CdBr2Cl3 (P-1), start: HSE06
functional: derived from G0W0@HSE06
G₀W₀ quasiparticle gap opening relative to HSE06: 1.85 eV